Task: estimate the r²SCAN + T-matrix and Boltzmann transport result for Nb incorporated on the Si sublattice (NbSi) in 4H-silicon carbide (orientation-averaged, quasicubic silicon position in the 4H lattice, net charge -1, 2 unpaired e⁻, defect conc. 1 x 10^20 cm^-3, free-carrier scattering not included) (remark: this method missed its lab check on dopants that give free carriers; the defect's scattering is probably a little low; leaves out scattering by the defect's spin or reorientation; rough, as its electronic state depends on the k-points).
Answer: κ_ph at 300 K for a 20 nm phonon-boundary scattering length 24.9 W/mK, κ_ph at 300 K for a 100 nm phonon-boundary scattering length 51.2 W/mK and κ_ph at 300 K for a 1000 nm phonon-boundary scattering length 81.7 W/mK